DFT results

monoclinic Cr3Nb7 in C2/m | PBEsol | density of states N(E) averaged over approximately E_F ± 0.2 eV 1.017 states/eV per atom
CoCuP in F-43m, on the lattice of CoCuAs | LDA+SOC | density of states N(E) averaged over approximately E_F ± 0.2 eV 0.940 states/eV per atom | largest atomic spin magnetic moment 0.001 Bohr magnetons
monoclinic MnSnS3 in P2_1/m, ferromagnetic order | optB88-vdW | density of states N(E) averaged over approximately E_F ± 0.2 eV 0.345 states/eV per atom | spin polarization near E_F -17.29 % | largest atomic spin magnetic moment 3.877 Bohr magnetons
rhombohedral SbGaSe2Te in R3m, P = 2 GPa | LDA (remark: doubtful: the average over energy may be far from the value at the Fermi level itself, and can even change the other way) | density of states N(E) averaged over approximately E_F ± 0.2 eV 0.286 states/eV per atom
tetragonal Nb5MoPt4 in P4/mmm | PBEsol | density of states N(E) averaged over approximately E_F ± 0.2 eV 1.005 states/eV per atom
orthorhombic Sc2Mn4SiGeC2 in Amm2, [100]–[001] shear strain: +2.25% | LDA | density of states N(E) averaged over approximately E_F ± 0.2 eV 0.555 states/eV per atom | spin polarization near E_F 0.92 % | largest atomic spin magnetic moment 1.678 Bohr magnetons
Pt2ZnSi in P21/m | r2SCAN | density of states N(E) averaged over approximately E_F ± 0.2 eV 0.317 states/eV per atom
tetragonal Sc2TeS in P4/mmm | HSE06 | density of states N(E) averaged over approximately E_F ± 0.2 eV 0.477 states/eV per atom | average band velocity magnitude at E_F 7.636 10⁵ m/s
rhombohedral CuS in R3m | rMGGAC | density of states N(E) averaged over approximately E_F ± 0.2 eV 0.826 states/eV per atom
rhombohedral Zr4CrN5 in R-3m | SOGGA | density of states N(E) averaged over approximately E_F ± 0.2 eV 0.324 states/eV per atom | spin polarization near E_F -10.44 % | largest atomic spin magnetic moment 2.271 Bohr magnetons
tetragonal Ta8V in I4/mmm | r2SCAN | density of states N(E) averaged over approximately E_F ± 0.2 eV 1.317 states/eV per atom
tetragonal Hf2Ni2Au in P4/mbm, -3% biaxial (100) strain at constant perpendicular cell length | HSE06 | density of states N(E) averaged over approximately E_F ± 0.2 eV 0.309 states/eV per atom | strain energy E_s 39.02 meV atom⁻¹ | avg. in-plane stress (+ = tension) -14.12 GPa